First-principles data

r2SCAN predicts that Rb2Cs2Br3I (space group Cmmm, #65) has a mean distance from Cs to its 6 nearest neighbours of 3.631 Å. HSE06 gives Hf2ZrNbN4 (space group Pmmm) a density of states within about 0.2 eV of the Fermi level of 0.315 states/eV per atom. HSE06+D3 gives SiH3Cl (space group Cmc2_1, #36) (at p = 4 GPa) a volume of 13 Å³ per atom. r2SCAN gives Ru2ZrSi2 (space group I4/mmm, #139) a resistivity from phonons at 300 K (in the basal plane) of 26.95 μΩ cm, a resistivity from phonons at 300 K (along c) of 13.86 μΩ cm, an electron-phonon coupling constant λ of 0.424 and an electrons' mean free path at 300 K of 6.556 nm.